Simulation summary

Formula	Space group	System	Functional	Result
MnFe5Sn2Ge2	Cm	-	PBE+rVV10L	net magnetization 1.1 μB/atom
SrZnTe₂	P3m1, no. 156	external pressure of 0.5 GPa	GLLB-SC	calculated bandgap 1.5 eV